DFT results

With DFT (PBEsol), we obtain for RhCu6Ag2 in Imm2 a DOS within ~0.4 eV of EF of 0.472 states/eV per atom, a GH of 50.61 GPa, an E_VRH of 137.7 GPa, a max. Γ phonon freq. (computed cell) of 232.4 cm^-1, a mixing enthalpy with respect to I4/mmm RhCu8 and I4/mmm RhAg8 of 64.16 meV per atom and a Poisson's ratio (Hill) of 0.360.
Calculations on Sr4RuFe3O12 in P4/mmm with DFT (PBEsol) (remark: doubtful) yield a DOS within ~0.4 eV of EF of 0.441 states/eV per atom, a spin polarization ratio near the Fermi energy of 11.49 % and a largest local spin magnetic moment μ_spin of 3.283 μB.
With r²SCAN+SOC, we obtain for As on the Si site (AsSi) in Nb3Si2 in P4/mbm (sublattice concentration 1/12) a DOS within ~0.4 eV of EF of 0.558 states/eV per atom.
Calculations on ordered Hf0.5Ti0.5Cr2 in F-43m with WC yield a DOS within ~0.4 eV of EF of 0.713 states/eV per atom.